DFT results

At the r²SCAN level, indium-doped SiGe (F-43m) with a dopant concentration of 3.7×10²⁰ atoms/cm³ (1.56% of the germanium replaced) (ordered alloy supercell, periodic charge-neutral doping, pristine r2SCAN lattice constants) (remark: not checked against measurements) shows a change in the Fermi level's distance below the VBM on including SOC (rigid bands of the undoped host holding as many holes) of 0.053 eV.